First-principles data

Crystal; Space group; Method; Electron effective mass along the a axis [m_e]; Conduction-band effective mass along c [m_e]; Electron mass parallel to the b-axis [m_e]
SnP4O11; Cmce, orthorhombic; r²SCAN; 0.61; 0.81; 1.4